Q: What does DD-r2SCAN give for a W_{Ga} center in β-Ga₂O₃ (Ga site, CN = 6 (O), d_avg = 2.00 Å, M = 1 μB (q = +2), 2 μB (q = +1)) (remark: the host also self-traps holes; such values missed their lab check)?
A: The classical (Franck-Condon) emission energy for radiative hole capture at charge +1 is 2.43 eV and the vertical photoionisation energy for hole release from charge state +2 is 4.59 eV.